{"compound": "P2S3", "space_group": "Pnma", "method": "HSE06+D3(BJ)", "atomic volume [Å^3/atom]": 19.0}